At the r2SCAN+U+rVV10 level, Cl6TiTlV (space group C2/c) shows an average QTAIM charge of Tl of 0.80 e, an average QTAIM charge of Ti of 1.93 e, an average QTAIM charge of V of 1.46 e and an average QTAIM charge of Cl of -0.70 e.
At the r2SCAN meta-GGA level, AgAuNi (space group P4/nmm) shows an ε2 at 3 eV excluding the intraband (Drude) term of 7.7 and an ε2 at 5 eV excluding the intraband (Drude) term of 5.1.
At the r2SCAN+rVV10 level, CoTaTe3 (space group P2_1/m) shows a cobalt 3d density of states at the Fermi energy per eV per cobalt atom of 0.66, a tantalum 5d density of states at the Fermi energy per eV per tantalum atom of 0.47, a tellurium 5s density of states at the Fermi energy per eV per tellurium atom of 0.005 and a tellurium 5p density of states at the Fermi energy per eV per tellurium atom of 0.18.
According to HSE06 hybrid DFT, Ba5Cd2Sb4O2 (space group C2/m) has a calculated bandgap energy of 0.40 eV.
At the r2SCAN+rVV10 level, tungsten dibromide dioxide (WO2Br2) (space group Cc) shows an electron effective mass parallel to the layers of 0.41 m₀, a density-of-states mass of conduction electrons of 1.8 m₀, an effective DOS Nc (T = 300 K) of 5.8e+19 per cm³, a ΔE to next CB of 0.23 eV, a hole effective mass of 1.2 m₀ and an in-plane effective mass of holes of 1.1 m₀.
At the r2SCAN meta-GGA level, CuSSe (space group Pmn2_1) shows an enthalpy of formation of -0.14 eV/atom.
At the r2SCAN meta-GGA level, Ag4As3Ba (space group P4/mmm) shows a n(As 4p) per atom summed over filled states of 4.1 and an occupied As 4p band centre relative to EF of -3.20 eV.
According to r2SCAN+rVV10, Nb2PtS4Se2 (space group C2/m) has an ε2 at 0.5 eV excluding the intraband (Drude) term of 5.4, an ε2 at 0.75 eV excluding the intraband (Drude) term of 3.5, an ε2 at 1 eV excluding the intraband (Drude) term of 2.6, an ε2 at 1.25 eV excluding the intraband (Drude) term of 3.5, an ε2 at 1.5 eV excluding the intraband (Drude) term of 5.5 and an ε2 at 2 eV excluding the intraband (Drude) term of 5.8.